DFT results

Q: What does HSE06 ΔSCF on r2SCAN+rVV10 geometries give for an F atom (bonded to 2 Hf of the surface; F-surface Hf 2.06 to 2.16 Å) of reacted ClF3 (split into ClF (on O) and 2 × F (on Hf)) on clean (001)-oriented monoclinic HfO2 surface (θ = 0.95 nm⁻²) (remark: its lab check passed, but had no case like this; the surface is metastable, as it has a lower form; other products may be lower)?
A: The F 1s BE (vs. E_vac of the adsorbate-free surface, one-point calibration to experiment) is 690.39 eV.